{"compound": "HfO2", "space_group": "P42/nmc", "system": "interstitial Co, with the pure elements as reservoirs", "method": "rev-vdW-DF2 with HSE06 band edges", "remark": "a lower state may be missing; not checked against measurements", "E_form (EF at midgap) [eV]": 3.41, "ground-state defect charge for EF − EV = Eg/2 [e]": 1}
{"compound": "stibnite (antimony sulfide)", "system": "Mg-for-Sb substitution, 4c site, 6 sulfur neighbours, average distance 2.84 Å, chemical potentials fixed at the pure-element values", "method": "rev-vdW-DF2 with HSE06 band edges", "remark": "not checked against measurements", "E_form (EF at midgap) [eV]": -1.88, "ground-state defect charge for EF − EV = Eg/2 [e]": -1}
{"compound": "boron nitride", "space_group": "F-43m, No. 216", "system": "vanadium-for-B substitution, Δμi = 0 for all elements, relative to the elemental phases", "method": "rev-vdW-DF2 with HSE06 band edges", "remark": "not converged with the cell's size; not checked against measurements", "E_form (EF at midgap) [eV]": 6.36, "ground-state defect charge for EF − EV = Eg/2 [e]": 0.00}
{"compound": "orthorhombic Sb2Se3", "space_group": "Pnma", "system": "interstitial Ni, with the pure elements as reservoirs", "method": "HSE06", "remark": "a lower state may be missing; a hybrid suits this metal reservoir poorly; not checked against measurements", "E_form (EF at midgap) [eV]": -0.04, "ground-state defect charge for EF − EV = Eg/2 [e]": 1, "charge-state +3 formation energy (EF at the VB maximum) [eV]": -0.96, "charge-state +1 formation energy (EF at the VB maximum) [eV]": -0.76, "charge-state 0 formation energy (EF at the VB maximum) [eV]": 0.50}
{"compound": "Zn2SnO4", "space_group": "P4122", "system": "Pt on Sn's site, with the pure elements as reservoirs", "method": "rev-vdW-DF2 with HSE06 band edges", "remark": "not checked against measurements", "E_form (EF at midgap) [eV]": 3.22, "ground-state defect charge for EF − EV = Eg/2 [e]": 0.00}
{"compound": "MgZn3Se4", "space_group": "P-43m", "system": "Er on Zn's site, an ordered alloy, with the pure elements as reservoirs", "method": "r2SCAN with HSE06 band edges", "remark": "the guest's 4f shell is frozen; not checked against measurements", "E_form (EF at midgap) [eV]": -2.04, "ground-state defect charge for EF − EV = Eg/2 [e]": 1}
{"compound": "AlAs8Ga7", "space_group": "F-43m, No. 216", "system": "Pt-for-Ga substitution, ordered alloy, Wyckoff position 4a, coordinated by 4 As at an average distance of 2.46 Å, chemical potentials referenced to the elemental phases", "method": "rev-vdW-DF2 with HSE06 band edges", "remark": "not checked against measurements", "E_form (EF at midgap) [eV]": 1.67, "ground-state defect charge for EF − EV = Eg/2 [e]": 0.00}
{"compound": "Al2SbAs", "space_group": "P-4m2", "system": "Cu on Al's site, an ordered alloy, with the pure elements as reservoirs", "method": "r2SCAN+rVV10 with HSE06 band edges + a polaron self-interaction correction", "remark": "not checked against measurements", "E_form (EF at midgap) [eV]": 1.89, "ground-state defect charge for EF − EV = Eg/2 [e]": -1}
{"compound": "zinc-blende cadmium sulphide", "system": "Se-for-S substitution, Δμi = 0 for all elements, relative to the elemental phases", "method": "r2SCAN with HSE06 band edges", "remark": "not checked against measurements", "E_form (EF at midgap) [eV]": 0.12, "ground-state defect charge for EF − EV = Eg/2 [e]": 0.00}
{"compound": "MgZnSe2", "space_group": "P-4m2", "system": "Ag on Zn's site, an ordered alloy, with the pure elements as reservoirs", "method": "r2SCAN+rVV10 with HSE06 band edges", "remark": "not checked against measurements", "E_form (EF at midgap) [eV]": 1.82, "ground-state defect charge for EF − EV = Eg/2 [e]": -1}
{"compound": "rhombohedral BaTiO3", "space_group": "R3m", "system": "W on Ti's site, with the pure elements as reservoirs", "method": "HSE06", "remark": "a hybrid suits this metal reservoir poorly; not checked against measurements", "E_form (EF at midgap) [eV]": 1.69, "ground-state defect charge for EF − EV = Eg/2 [e]": 2, "charge-state +2 formation energy (EF at the VB maximum) [eV]": -2.47, "charge-state +1 formation energy (EF at the VB maximum) [eV]": 0.84}
{"compound": "GaAl3P4", "space_group": "P-43m", "system": "B on Ga's site, an ordered alloy, with the pure elements as reservoirs", "method": "r2SCAN with HSE06 band edges", "remark": "not checked against measurements", "E_form (EF at midgap) [eV]": 1.54, "ground-state defect charge for EF − EV = Eg/2 [e]": 0.00}
{"compound": "indium(III) antimonide-I", "system": "interstitial Ni, Δμi = 0 for all elements, relative to the elemental phases", "method": "r2SCAN+rVV10 with HSE06 band edges", "remark": "an unsure finite-size correction; a lower state may be missing; not checked against measurements", "E_form (EF at midgap) [eV]": 1.50, "ground-state defect charge for EF − EV = Eg/2 [e]": 1}
{"compound": "diamond-cubic germanium", "space_group": "Fd-3m, No. 227", "system": "substitutional Ta atom, Δμi = 0 for all elements, relative to the elemental phases", "method": "HSE06", "remark": "an unsure finite-size correction; a hybrid suits this metal reservoir poorly; not checked against measurements", "E_form (EF at midgap) [eV]": 3.19, "ground-state defect charge for EF − EV = Eg/2 [e]": -1, "charge-state 0 formation energy (EF at the VB maximum) [eV]": 3.23, "charge-state -1 formation energy (EF at the VB maximum) [eV]": 3.57}
{"compound": "Al3As4In", "space_group": "P-43m, No. 215", "system": "interstitial Zn, ordered alloy, chemical potentials referenced to the elemental phases", "method": "rev-vdW-DF2 with HSE06 band edges", "remark": "a lower state may be missing; not checked against measurements", "E_form (EF at midgap) [eV]": 2.12, "ground-state defect charge for EF − EV = Eg/2 [e]": 2}
{"compound": "tausonite (STO)", "system": "interstitial K, Δμi = 0 for all elements, relative to the elemental phases", "method": "HSE06", "remark": "a lower state may be missing; not checked against measurements", "E_form (EF at midgap) [eV]": 4.48, "ground-state defect charge for EF − EV = Eg/2 [e]": 1, "charge-state +1 formation energy (EF at the VB maximum) [eV]": 2.81}
{"compound": "α-bismuth(III) selenide", "system": "Pd-for-Bi substitution, Δμi = 0 for all elements, relative to the elemental phases", "method": "HSE06", "remark": "a hybrid suits this metal reservoir poorly; not checked against measurements", "E_form (EF at midgap) [eV]": 1.02, "ground-state defect charge for EF − EV = Eg/2 [e]": -1, "charge-state +1 formation energy (EF at the VB maximum) [eV]": 0.76, "charge-state 0 formation energy (EF at the VB maximum) [eV]": 1.06, "charge-state -1 formation energy (EF at the VB maximum) [eV]": 1.44}
{"compound": "zinc-blende cadmium telluride", "system": "Re-for-Cd substitution, Δμi = 0 for all elements, relative to the elemental phases", "method": "r2SCAN+rVV10 with HSE06 band edges", "remark": "not checked against measurements", "E_form (EF at midgap) [eV]": 4.31, "ground-state defect charge for EF − EV = Eg/2 [e]": 1}
{"compound": "GeSi3", "space_group": "P-4m2, No. 115", "system": "Ti-for-Ge substitution, ordered alloy, chemical potentials referenced to the elemental phases", "method": "HSE06", "remark": "a hybrid suits this metal reservoir poorly; not checked against measurements", "E_form (EF at midgap) [eV]": 2.05, "charge-state 0 formation energy (EF at the VB maximum) [eV]": 2.05, "charge-state -1 formation energy (EF at the VB maximum) [eV]": 2.84}
{"compound": "AlGa3P4", "space_group": "P-43m, No. 215", "system": "B-for-Al substitution, ordered alloy, chemical potentials referenced to the elemental phases", "method": "HSE06", "remark": "not checked against measurements", "E_form (EF at midgap) [eV]": 1.73, "ground-state defect charge for EF − EV = Eg/2 [e]": 0.00, "charge-state 0 formation energy (EF at the VB maximum) [eV]": 1.73}
{"compound": "MgSe8Zn7", "space_group": "F-43m, No. 216", "system": "Nb-for-Mg substitution, ordered alloy, chemical potentials referenced to the elemental phases", "method": "HSE06", "remark": "a hybrid suits this metal reservoir poorly; not checked against measurements", "E_form (EF at midgap) [eV]": 2.35, "ground-state defect charge for EF − EV = Eg/2 [e]": 1, "charge-state +3 formation energy (EF at the VB maximum) [eV]": 0.51, "charge-state +2 formation energy (EF at the VB maximum) [eV]": 0.55, "charge-state +1 formation energy (EF at the VB maximum) [eV]": 1.10, "charge-state 0 formation energy (EF at the VB maximum) [eV]": 3.49}
{"compound": "zircon (ZrSiO4)", "system": "vanadium-for-Zr substitution, Δμi = 0 for all elements, relative to the elemental phases", "method": "HSE06", "remark": "a hybrid suits this metal reservoir poorly; not checked against measurements", "E_form (EF at midgap) [eV]": 4.40, "ground-state defect charge for EF − EV = Eg/2 [e]": -1, "charge-state +1 formation energy (EF at the VB maximum) [eV]": 4.13, "charge-state 0 formation energy (EF at the VB maximum) [eV]": 5.21, "charge-state -1 formation energy (EF at the VB maximum) [eV]": 7.63, "charge-state -2 formation energy (EF at the VB maximum) [eV]": 12.63}
{"compound": "MgO2Zn", "space_group": "Pmc2_1, No. 26", "system": "Rh-for-Zn substitution, ordered alloy, chemical potentials referenced to the elemental phases", "method": "r2SCAN with HSE06 band edges", "remark": "not checked against measurements", "E_form (EF at midgap) [eV]": 3.69, "ground-state defect charge for EF − EV = Eg/2 [e]": 1}
{"compound": "Bi3SbTe6", "space_group": "R-3m", "system": "N on Te's site, an ordered alloy, on the 6c site with 3 Bi neighbours at a mean 3.07 Å, with the pure elements as reservoirs", "method": "HSE06", "remark": "a lower state may be missing; not checked against measurements", "E_form (EF at midgap) [eV]": 2.77, "ground-state defect charge for EF − EV = Eg/2 [e]": -1, "charge-state -1 formation energy (EF at the VB maximum) [eV]": 3.13}